crystal; space group; system; method; remark; result
adsorbed cyclo-C(CHC)CH(O)CHCHCH on the (100) surface of rhodium; -; -; r²SCAN+rVV10//rev-vdW-DF2; the same calculation in rev-vdW-DF2 missed its lab check; formation energy (against CH4(g), H2O(g) and H2(g)) 7.37 eV
monoclinic HfO2; P21/c; N on O's site next to Nb on Hf's site, charge +1, spin 1/2, on the O site with 3 Hf at a mean 2.08 Å, about C1 symmetry, nucleus: O with 3 Hf at 2.02 to 2.16 Å, 2.8 Å from the atom with the most spin; HSE06 hybrid DFT; this charge is never the stable one; "principal ¹⁷O hyperfine value (smallest in size) -4.35 MHz; principal ¹⁷O hyperfine value (middle in size) -4.64 MHz; principal ¹⁷O hyperfine value (largest in size) -18.8 MHz; core-polarization part of the isotropic ¹⁷O hyperfine coupling 3.83 MHz"
otherwise clean Si0.75Ge0.25(001)-2×1; -; "band of the bend of SiH bonded to Ge and two Si (mixed with the bend of SiH bonded to three Si; 2 modes per cell) at the reacting site before the step H* + H* → H2(g) (at the two atoms of one dimer (Si-H and Si-H)), 2.4 nm² cell"; DFT (PBEsol); -; harmonic wavenumber (intensity-weighted mean) 575 cm-1
glassy Ga2O3; -; O atom (bonded to 3 Ga at 1.86 to 1.92 Å) (the higher in coupling of 2 such), defect-free, quenched sample 7; LAK on r²SCAN geometries; "such values missed their lab check; a learned potential made the glass"; quadrupole coupling C_Q of ¹⁷O 6.98 MHz
ZnS; P63mc; wurtzite structure, in shear on (0001) along [1-100], other stresses relaxed; DFT (PBEsol); -; "true shear stress (at 21% shear strain) 4.89 GPa; true shear stress (at 24.5% shear strain) 5.26 GPa; true shear stress (at 28% shear strain) 5.45 GPa; true shear stress (at 31.5% shear strain) 5.41 GPa; true shear stress (at 35% shear strain) 4.65 GPa"
HCOO on the (110) surface of molybdenum precovered with 1.8 CH2CHCHCH2 species per nm²; -; 1.12 nm² cell; rev-vdW-DF2; the layer has a lower arrangement that the search missed; "shortest bond from adsorbate O to surface Mo 2.17 Å; shortest bond from adsorbate C to surface Mo 2.22 Å; longest O-C bond length within the adsorbate 1.38 Å; C-H bond length within the adsorbate 1.10 Å"
GeS2 with an amorphous structure; -; one NH3 molecule, at one cell's bottleneck, in a ring of 9 Ge and 9 S atoms, centred 2.21 Å from the nearest atom of the undisturbed glass, closest contact N to Ge 2.17 Å; transition-state theory on r²SCAN+rVV10; "not checked against measurements; a learned potential made the glass; a lower path may be missing; the top is approximate, as no saddle converged; uncertain by an order of magnitude or more; a real film may be far more permeable"; "log10 of the permeability in mol/(m s Pa) (that cell's, dilute gas, 200 °C) -14.6; log10 of the permeability in mol/(m s Pa) (that cell's, dilute gas, 400 °C) -14.8"
SnO2 with an amorphous structure; -; one N2 molecule, at one cell's lowest site, centred 2.63 Å from the nearest atom of the undisturbed glass, closest contact N to O 2.61 Å, at rest; r²SCAN+rVV10; "a learned potential made the glass; for the intact gas, which may also react with the glass"; "Bader charge of the molecule -0.04 e; bond length in the molecule 1.113 Å; largest displacement of an atom of the glass 0.11 Å; strain energy of the glass 0.06 eV"
MgZnO2 (Pmc21) with Hf on 12.5% of the Mg sites (2.6×10²¹ cm⁻³); -; ordered alloy, periodic array of neutral dopants, at the undoped r2SCAN lattice, site symmetry m, no spin-orbit coupling; TASK on r²SCAN geometries; "not checked against measurements; the host is distorted throughout the cell; one dopant per cell can't show mixed charge states"; number of free carriers per dopant in the host's bands 0.00
amorphous In-Ga-Zn oxide (In:Ga:Zn = 2:1:3); -; Ga atom (bonded to 4 O at 1.81 to 1.86 Å), defect-free, quenched sample 7; r²SCAN with semicore states; "such values missed their lab check; a learned potential made the glass"; quadrupole coupling C_Q of ⁷¹Ga 10.2 MHz
PtAl2; Fm-3m; free-standing 1.08 nm thick (100) film, 7 atomic layers, both faces Al-terminated, 300 K, current along [011]; PBEsol on rescaled r²SCAN geometries; not checked against measurements; "ballistic conductance per width 9.87 G₀/nm; ballistic conductance per cross-sectional area 0.707 ×10¹⁵ S/m²; ratio to the bulk's ballistic conductance per area 0.795; ratio to the bulk's conductivity (at the same constant relaxation time) 0.656"
non-crystalline In-Zn oxide of metal composition In:Zn = 2:1; -; "In atom (bonded to 6 O; 3.60 Å from the defect) at interstitial H (charge -1; as a hydroxyl; nearest metals Zn at 2.3 Å, Zn at 2.4 Å, Zn at 2.7 Å, In at 2.7 Å and In at 3.0 Å)"; LAK on r²SCAN geometries; "such values missed their lab check, which had only other elements; a learned potential made the glass; it may ionize in a larger cell; metals trap two of the electrons, and in HSE06 such forms are almost never as stable as charge +1"; quadrupole coupling C_Q of ¹¹⁵In 212 MHz
monoclinic ZrO2; P21/c; Sr-on-Zr substitution (Sr_Zr), net spin 1 μB at charge +1 and 0 μB at charge 0; HSE06 hybrid DFT; the same atoms are lower as another defect; "transition level above valence band (+1/0) 0.84 eV; transition level below conduction band (+1/0) 4.45 eV"
V_O near the SiO2/Si0.75Ge0.25(001) interface, Si0.75Ge0.25 strained to Si; -; 2.0 Å into the amorphous SiO2 from interface 1, total charge +1, reaction: among the atoms of Si-H-Si, a step that breaks Si-H and forms Si-Si and O-H; HSE06 + transition-state theory with a kT/h prefactor; "one path at one site in one model; a more direct path may be much lower; the products have a lower arrangement; not checked against measurements"; "log10 of the zero-point-corrected reverse rate per second (at 125 °C) -7.1; log10 of the zero-point-corrected reverse rate per second (at 400 °C) 1.3"
clean GaAs(111)B-(2×2) surface; -; reaction H2O(g) → OH* + H* (dissociative adsorption) at two atoms of one trimer (bare As and bare As), 1.66 nm² cell; transition-state theory on RPBE//r²SCAN+rVV10; r2SCAN+rVV10 missed its lab check on barriers; "log10 of the rate of crossing the barrier in s⁻¹ (from the gas at 1 Torr, per free site, 400 °C) -14.8; log10 of the rate of crossing the barrier in s⁻¹ (from the gas at 1 Torr, per free site, 550 °C) -11.5; log10 of the rate of crossing the barrier in s⁻¹ (from the gas at 1 Torr, per free site, 700 °C) -9.2"
gas-phase ligand exchange Ir(acac)(cod) + AlI3 → Ir(cod)I + Al(acac)I2; -; acac: acetylacetonate, cod: 1,5-cyclooctadiene; r²SCAN-D4//ωB97X-D3(BJ); not checked against measurements; transition-state enthalpy at 298 K (relative to the separated reactants, singlet path, step 1 of 2) -61.1 kJ/mol
reaction WO2Cl2* + Si* → WO2Cl* + SiCl* on Si-terminated tetragonal WSi2(112) precovered with 12.9 O per nm²; -; 1.24 nm² cell; r²SCAN+rVV10//rev-vdW-DF2; "the same calculation in rev-vdW-DF2 missed its lab check on clean surfaces' barriers; the barrier may be far too high, as the path may not begin at the reactant's lowest pose; the surface itself rearranges; the layer rearranges into a higher form than its reference, and a lower one may exist; may include a further rebuilding of the surface; only an estimate, as no saddle converged; it binds differently on the clean surface"; energy of the transition state less that on the clean surface, both relative to the gas 5.05 eV
bare α-Al2O3(0001); -; reaction Al* + SnCl4(g) → [1 Sn in Al's place, with 1 Cl adsorbed]* + AlCl3(g) at a top Al atom (originally bonded to 3 O), 1.37 nm² cell; r²SCAN+rVV10; not checked against measurements; reaction energy of the conversion 0.58 eV
free-standing (110)-cut membrane of rutile-structured TiO2 (P42/mnm) comprising 6 cationic layers; -; 2×1 cell, bare, doped with 1 Ba for Ti and 1 O vacancy per 38 Å² cell, dopants in the second cation layer; one-shot HSE06 on r²SCAN+rVV10 orbitals and geometries; the same calculation in r2SCAN+rVV10 missed its lab check; segregation energy from the film's middle (negative if favorable) -0.861 eV per Ba
Y-doped wurtzite Al0.67Sc0.33N with Y on 16.7% of cation sites; -; (0001) film at +2% biaxial strain, one quasi-random Al24Sc16Y8N48 cell, uniform polarization reversal through the layered hexagonal structure; r2SCAN meta-GGA; -; spontaneous polarization (half the charge switched along c) 75.6 μC/cm²
amorphous mixed oxide of indium, gallium and zinc in the atomic proportions 1:3:2; -; "Ga atom (bonded to 4 O; 3.63 Å from the defect) at an O vacancy holding two H (charge 0; as two H on metals; the missing O was bonded to 1 Ga and 3 Zn; nearest metals Zn at 1.7 Å, Zn at 2.0 Å, Ga at 2.3 Å, Zn at 2.9 Å and Ga at 3.2 Å)"; HSE06 on r²SCAN geometries; "such values missed their lab check; a learned potential made the glass; the sign means little, as η is near 1"; quadrupole coupling C_Q of ⁷¹Ga -21.3 MHz
diffusion of the Si self-interstitial along the (211) twin boundary in C11b MoSi2; -; -; DFT (PBEsol); not checked against measurements; segregation energy from the same defect in bulk MoSi2 (negative if bound) -3.44 eV
clean (111) surface of bixbyite Sc2O3; -; reaction Sc* + 3 H(Me2amd)(g) → Sc vacancy holding 3 H + Sc(Me2amd)3(g) (Me2amd = N,N'-dimethylacetamidinate) at a top Sc atom (originally bonded to 5 O), 1.67 nm² cell; r²SCAN+rVV10; this method missed its lab check on which materials etch; overall reaction energy per atom removed 0.85 eV
interstitial-type O defect near the boundary of non-crystalline Al2O3 on non-crystalline SiO2; -; 3.4 Å into the amorphous Al2O3 from interface 1, bonded to 1 O + 1 Si at charge +1, bonded to 2 Si at charge -2; HSE06 hybrid DFT; "one site in one model; its depth differs with its charge"; "net spin moment (charge state -1) 1 μB; length of the O atom's shortest bond, to Si (charge state -1) 1.642 Å; intrinsic atomic orbital (IAO) charge of the O atom (charge state -1) -0.51 e; largest Hirshfeld spin of one atom, on O (charge state -1) 0.82 μB"
ordered Hf0.5Zr0.5O2; P21; Zn-on-Hf substitution (Zn_Hf), an ordered alloy, in the growth that favours it most, with chemical potentials relative to the elements of -2.18 eV for Zn and -9.21 eV for Hf; r²SCAN with HSE06 band edges; not checked against measurements; "formation energy with Fermi level at valence band top (charge +2) 1.50 eV; formation energy with Fermi level at valence band top (charge +1) 2.92 eV"
amorphous InGaZnO4 with a low mass density of 5.53 g cm⁻³; -; "O atom (of a hydroxyl; neighbours Ga at 1.90 Å (which has 5 O), Zn at 2.10 Å (4 O), Zn at 2.13 Å (4 O); H at 0.993 Å; 0.99 Å from the defect) at interstitial H (charge +1; as a hydroxyl; nearest metals Ga at 2.3 Å, Zn at 2.4 Å, Zn at 2.5 Å, Zn at 2.5 Å and Ga at 2.9 Å), 1 eV broadening, energy scale calibrated to ZnO's measured peak"; LAK with a full core hole on r²SCAN geometries; "such values missed their lab check; a learned potential made the glass"; "onset of the O K-edge absorption (where the cross-section reaches 0.25 Mb) 534.39 eV; centroid of the O K-edge absorption (over 528 to 548 eV) 539.47 eV; peak energy of the O K-edge absorption (the only peak) 537.5 eV"
gas-phase reaction Ru(cyclo[CHCHCHCHN])(EtCp) + Si(CH3)(OSiH3)3 → Ru(cyclo[CHCHCHCHN])(CH3) + Si(OSiH3)3(cyclo[C(CH2CH3)CHCHCHCH]); -; "second reactant: a molecular model of a methyl; surface modeled: a low-k organosilicate"; PW6B95-D3(BJ)//ωB97X-D3(BJ); not checked against measurements; transition-state enthalpy at 298 K (relative to the separated reactants, singlet path, step 2 of 2) 302.4 kJ/mol
oxygen vacancy in amorphous mixed In–Si oxide, metal ratio In:Si = 5:1; -; -; r2SCAN meta-GGA; "a learned potential made the glass; probably too shallow; leaves out levels buried in the valence band; some of its traps are shallow in r2SCAN, and may ionise in a larger cell"; standard deviation over sites of the filled Kohn-Sham defect level (charge 0) 0.37 eV
c-BAs; -; C interstitial defect (C_i), in the lowest form on its migration path; HSE06 hybrid DFT; not checked against measurements; "lowest principal value of the elastic dipole (positive if it expands the crystal) (charge 0) -2.5 eV; middle principal value of the elastic dipole (positive if it expands the crystal) (charge 0) 9.3 eV; highest principal value of the elastic dipole (positive if it expands the crystal) (charge 0) 26.9 eV"
3-atom Zn cluster on TiN(111) terminated by a complete F layer at the positions of the next N layer; -; lowest form found, unreacted with the surface; RPBE; "the same calculation in r2SCAN+rVV10 missed its lab check; an idealized termination"; "binding energy per atom against isolated adatoms (positive if bound) 0.01 eV; energy to detach one atom as an isolated adatom 0.05 eV; energy per atom relative to the bulk metal 0.70 eV; binding energy per atom against free atoms (positive if bound) 0.04 eV"
bare W(110); -; band of the antisymmetric Mo-Cl stretch of Cl bonded to Mo and W (one mode per cell) at the reacting site before the step MoCl4* → MoCl3* + Cl* (earlier: MoCl5 dissociates at its bond to Cl), 1.1 nm² cell; DFT (PBEsol); such values missed their lab check in r2SCAN+rVV10; harmonic wavenumber 312 cm-1
pristine Co(0001); -; "N atom (in C6H18N3Ti; bonded to 2 C and Ti, and to Co of the surface) of the adsorbed product of the step Ti(NMe2)4 → Ti(NMe2)3* + NMe2*, coverage 1.19 per nm²"; PBEsol ΔSCF on r²SCAN+rVV10 geometries; "its lab check passed, but had no case like this; the product may have lower forms"; core-level N 1s binding energy (from the Fermi level, calibrated to one measured line) 398.47 eV